Computed values

When Ga₃Al₂N₄P [R3m] (+1% (101̄0) biaxial strain, out-of-plane dimension fixed) is calculated with HSE12, the density of states within about 0.2 eV of the Fermi energy is 0.031 states/eV per atom, the strain-induced change in total energy is 3.196 meV per atom and the average in-plane stress (tensile positive) is 4.075 GPa. When Nb₆CN₅ [Amm2] is calculated with DFT (PBEsol), the lowest ω_opt(Γ) (< 0 if imaginary) is 191.6 cm⁻¹, the λ_e-ph is 0.169 and the electron mean free path λ (300 K) is 17.48 nm.